Q: What does r2SCAN+rVV10 give for a (0001) slab of scandium niobium sulfide Sc₄Nb₂₀S₄₁ (#160)?
A: The surface energy is 0.13 J/m².

Task: estimate the r2SCAN result for a (010) slab of Co₇Al₃ intermetallic (#12).
Answer: surface energy 2.26 J/m²